First-principles data

With r2SCAN meta-GGA, we obtain for a Ga atom (bonded to 5 O; 2.94 Å from the defect) at interstitial H (charge -1; as a hydroxyl; nearest metals Ga at 2.4 Å, Zn at 2.4 Å, Zn at 2.6 Å, Zn at 2.7 Å and Zn at 2.9 Å) in non-crystalline In–Ga–Zn oxide with [In]:[Ga]:[Zn] = 2:1:2 (remark: not checked against measurements; a learned potential made the glass; metals trap two of the electrons, and in HSE06 such forms are almost never as stable as charge +1; includes a lasting rearrangement of the glass; without the cell's charged background, about 0.2 eV higher per unit of positive charge; with the core hole its sign may differ) an initial-state contribution to the Ga 1s binding energy shift from the average over Ga atoms in the defect-free film of 0.14 eV and an initial-state ΔBE(Ga 1s) vs. the same atom without the defect of 0.16 eV. With HSE06 hybrid DFT, we obtain for an O atom (bonded to 3 Hf at 2.00 to 2.19 Å; 4.4 Å into the amorphous Hf0.5Zr0.5O2 from the interface) in a stack of amorphous SiO2 capped with amorphous Hf0.5Zr0.5O2 (remark: one small model of the interface) an IAO-derived net atomic charge q(O) in the ground state of -0.73 e. Calculations on the reaction MoCl5 → MoCl4* + Cl* at a full inhibitor layer of butanethiol (bound by BuSH + OH* → C4H9S* + H2O; 3.1 per nm²) on a-Ta2O5 with an OH site density of 4.7 sites/nm² (1.27 nm² surface unit cell, gas-phase pressure of 10 Pa) with transition-state theory on r2SCAN+rVV10 (remark: not checked against measurements; an unconfirmed saddle; one patch of a glass that a learned potential made; other bonds change too; the product can fall back, so it assumes a further step that takes 1 s; the slab has a lower form; with estimated vibrations) yield a log10 of the net turnover frequency in s⁻¹ at 250 °C, neglecting competing reactions of -5.2, a log10 of the net turnover frequency in s⁻¹ at 400 °C, neglecting competing reactions of -6.9 and a log10 of the net turnover frequency in s⁻¹ at 550 °C, neglecting competing reactions of -8.0. Calculations on an O atom (bonded to 3 Ga; 3.74 Å from the defect) at interstitial H (charge +1; as a hydroxyl; nearest metals Ga at 2.5 Å, Ga at 2.5 Å, Ga at 2.7 Å, Ga at 2.8 Å and Ga at 3.1 Å) in amorphous indium-gallium oxide (1:5 In:Ga) with r2SCAN meta-GGA (remark: not checked against measurements; a learned potential made the glass; without the cell's charged background, about 0.2 eV higher per unit of positive charge; with the core hole its sign may differ) yield an initial-state contribution to the O 1s binding energy shift from the average over O atoms in the defect-free film of 0.35 eV and an initial-state ΔBE(O 1s) vs. the same atom without the defect of 0.09 eV. With DFT-LDA, we obtain for wurtzite GaN with In on 8.33% of the cation sites (stress-free, one quasi-random Ga44In4N48 cell) (remark: not checked against measurements) a thickness-extensional coupling factor squared, k_t² of 1.9 %. Calculations on Ir3Si5 (space group P21/c) with rev-vdW-DF2 yield a ΔfH at T = 298 K within the harmonic approximation of -0.579 eV atom⁻¹. Calculations on a substitutional Ce impurity at the Hf site in monoclinic HfO2 with DD-RSH-CAM (remark: less sure for a partly filled d or f shell; not checked against measurements) yield a transition level ε(0/-) measured from the VBM of 4.45 eV and a transition level ε(0/-) measured down from the CBM of 2.34 eV. Calculations on Al on Ga's site in beta-Ga2O3 (space group C2/m) (charge 0, on the Ga site with 6 O at 1.94 to 2.07 Å, atom: Ga with 6 O at 1.93 to 2.09 Å, 3.0 Å from the defect) with r2SCAN ΔSCF (remark: such values missed their lab check, which had only other elements) yield a Ga 2p binding energy shift with respect to the corresponding site in the pristine bulk of 0.03 eV, a Ga 2p binding energy minus its site-averaged value in the defect-free lattice of -0.01 eV, an initial-state Ga 2p binding-energy shift with respect to the corresponding site in the pristine crystal of 0.03 eV and a screening contribution to the Ga 2p binding-energy shift with respect to the corresponding site in the pristine crystal of 0.00 eV. Calculations on the reaction Ni(tmeda)* → Ni(CH3N(CH3)CH2CHN(CH3)CH3)* + H* on Si-terminated NiSi2(111) (tmeda: tetramethylethylenediamine) with r2SCAN+rVV10//rev-vdW-DF2 (remark: this method puts whole depositions too far uphill) yield an energy of reaction with all species adsorbed separately of 0.03 eV. Calculations on the gas-phase reaction BH(NMe2)2 → B(NMe2)2 + H with CCSD(T)//PBE0-D3(BJ) (remark: not checked against measurements) yield a bond strength as the dissociation enthalpy at T = 298 K of 442.7 kJ/mol. Calculations on a vacancy of W in free-standing monolayer WSSe (Janus 2H) with dielectric-dependent range-separated hybrid r2SCAN (remark: such values missed their lab check) yield a transition level ε(+/0) measured from the VBM of 0.37 eV, a transition level ε(+/0) measured down from the CBM of 2.40 eV, a (+1/0) charge transition level relative to the vacuum level of -5.75 eV, a transition level ε(0/-) measured from the VBM of 1.50 eV, a transition level ε(0/-) measured down from the CBM of 1.26 eV and a (0/-1) charge transition level relative to the vacuum level of -4.61 eV. With TASK on r2SCAN geometries, we obtain for InAs (F-43m) with 6.25% of the In atoms replaced by Mg (1.1×10²¹ cm⁻³) (periodic impurity array (q = 0), undoped r2SCAN+rVV10 latt. params., w/o SOC) (remark: not checked against measurements) a valence band maximum minus Fermi energy for the pristine crystal with an equal number of holes in the rigid-band picture of 0.292 eV and a g(EF) of the undoped host in the rigid-band model at equal hole concentration of 6.1e+21 per eV per cm³.